MACE-MPA-0 (machine-learned potential) gives Li2PbSb2O7 (I4/mmm) an E_form of -1.7 eV per atom.
PBE gives ZrSi3O8 (C2/m) an E_form of -2.7 eV per atom.
PBEsol gives HfSnSe4 (Cm) an E_form of -0.6 eV per atom.
MACE-MPA-0+D3(BJ) (machine-learned potential) predicts that lutetium tantalate (P-4m2) has an E_form of -3.4 eV per atom.
r2SCAN gives AgNbS3 (R3) (R3 order with 50% unlike pairs) an E_form of -0.7 eV per atom.
PBE+D3(BJ) gives VSnTe4 (P2/m) an E_form of -0.2 eV per atom.
PET-OMat-S (machine-learned potential) gives ordered WTiSi1.5Ge0.5 (Pm) an E_form of -0.2 eV per atom.
LAK gives LaRh2InBi (I4mm) (remark: doubtful: it includes the strain energy of another functional's geometry) an E_form of -0.4 eV per atom.